Calculated properties

## Ge<sub>2</sub>Bi<sub>2</sub>Te<sub>5</sub> (Cm, monoclinic), (100) in-plane biaxial strain of +2%
DFT (PBE) results
longest distance from Te to its first shell of neighbours: 3.515 Å
strain normal to the (100) plane: -0.865 %

## HfZrTi<sub>2</sub>Si<sub>4</sub> (Pm, monoclinic)
PET-OMAD-S (machine-learned potential) results
lowest optical phonon at the zone centre (negative if imaginary): 136.8 cm⁻¹

## Ti3Co3Ge2Si (P-6), -0.75% biaxial strain in the (10-10) plane
DFT (PBEsol) results
volume: 13.0 Å³/atom

## PtGeSb<sub>2</sub>Te<sub>5</sub> (P3m1, trigonal), (0001) in-plane biaxial strain of -1.5%
DFT-LDA results
density of states within about 0.2 eV of the Fermi level: 0.558 states/eV per atom

## Ge<sub>3</sub>As<sub>4</sub> (P6<sub>3</sub>, hexagonal)
SevenNet-0 (machine-learned potential) results
shear modulus (Hill average): 4.08 GPa
Young's modulus (Hill average): 11.85 GPa
energy relative to the P63/m structure: -11.02 meV/atom
Poisson's ratio (Hill average): 0.453
longitudinal speed of sound in a polycrystal: 3.291 km/s
transverse speed of sound in a polycrystal: 0.963 km/s

## WGe (P2<sub>1</sub>3, cubic)
rev-vdW-DF2 results
density of states within about 0.4 eV of the Fermi level: 0.622 states/eV per atom

## HfZr<sub>2</sub>SiO<sub>8</sub> (I-4, tetragonal), under 15 GPa
HSE06@PBE results
calculated band gap: 6.25 eV

## ZrMoMn<sub>2</sub>Ru<sub>4</sub> (R-3m, rhombohedral), (0001) in-plane biaxial strain of +1.5%
DFT (PBEsol) results
volume: 14.7 Å³/atom